First-principles data

* In-Ga-O in the amorphous phase (In:Ga at. ratio 1:2), Ga atom (bonded to 4 O; 2.33 Å from the defect) at interstitial H (charge +1; as a hydroxyl; nearest metals Ga at 2.3 Å, Ga at 2.7 Å, In at 2.7 Å, Ga at 2.8 Å and Ga at 2.9 Å): HSE06 on r²SCAN geometries (remark: such values missed their lab check; a learned potential made the glass; includes a lasting rearrangement of the glass) nuclear quadrupole coupling constant C_Q of ⁷¹Ga 18.5 MHz
* aqueous [Ge(C2H4O2)(OH)4]²⁻, octahedral, singlet, ligand bound by 2 alcohol O; ligand, in any protonation state: ethylene glycol: ωB97M-V/SMD//B3LYP-D4 with no outer waters lowest Wiberg bond order from Ge to the ligand's alcohol O 0.51, highest Wiberg bond order from Ge to the ligand's alcohol O 0.52, Ge–OH Wiberg bond index (min) 0.54, max. WBI(Ge–OH) 0.56